Compound  Space group  System  Method  B–In distance for the 3rd nearest In atom among the neighbors of B and of its initial site [angstrom]  B–In bond-stretching force constant (3rd closest In atom among the neighbours of B and of its original site) [eV/Å²]  4th shortest B···In contact distance among In atoms adjacent to B or to its initial position [angstrom]  Stretching constant k(B–In) for the 4th nearest In among atoms neighboring B or its starting site [eV/Å²]
bixbyite In2O3  Ia-3  B on O's site, charge +5, B relaxed off the site, like an interstitial beside a vacancy  PBEsol  2.74  4.2  4.83  0.2